Simulation summary

CuNiV2O7 (space group P21/c)
functional: DFT-r2SCAN
shear modulus: 50 GPa
Young modulus: 129 GPa

BaTa2Si4O14 (space group Cmm2)
functional: DFT-r2SCAN
shear modulus: 64 GPa
Young modulus: 164 GPa

PbLaBi3Nb2O11Te (space group C2/m)
functional: DFT-r2SCAN
shear modulus: 46 GPa
Young modulus: 118 GPa

Li3MgV4Co5Ge5 (space group Imm2, #44)
functional: r2SCAN+rVV10
shear modulus: 101 GPa
Young modulus: 251 GPa

MnCo3 (space group P4/mmm, #123)
functional: DFT-r2SCAN
shear modulus: 103 GPa
Young modulus: 259 GPa

PtCu6Au (space group Fm-3m, #225)
functional: DFT-r2SCAN
shear modulus: 66 GPa
Young modulus: 177 GPa

Nb3B4Se (space group P-6m2, #187)
functional: DFT-r2SCAN
shear modulus: 144 GPa
Young modulus: 359 GPa

MnAg3 (space group P4/mmm, #123)
functional: DFT-r2SCAN
shear modulus: 38 GPa
Young modulus: 102 GPa

VTcN (space group P4/nmm, #129)
functional: DFT-r2SCAN
shear modulus: 180 GPa
Young modulus: 445 GPa

La3Be2P4N11 (space group P4bm, #100)
functional: DFT-r2SCAN
shear modulus: 76 GPa
Young modulus: 191 GPa

ScTiRuIr (space group F-43m, #216)
functional: DFT-r2SCAN
shear modulus: 102 GPa
Young modulus: 263 GPa

Ta6Si2O9N2 (space group P-3m1, #164)
functional: DFT-PBEsol
shear modulus: 120 GPa
Young modulus: 311 GPa

ScTe (space group Fm-3m, #225)
functional: r2SCAN+rVV10
shear modulus: 33 GPa
Young modulus: 86 GPa

Ta9IrSb2 (space group P-3, #147)
functional: r2SCAN+rVV10
shear modulus: 100 GPa
Young modulus: 260 GPa

CrIr2V3O12 (space group Cmm2, #35)
functional: r2SCAN+U
shear modulus: 114 GPa
Young modulus: 299 GPa

ScZr5CuTe2 (space group Amm2)
functional: r2SCAN+rVV10
shear modulus: 61 GPa
Young modulus: 155 GPa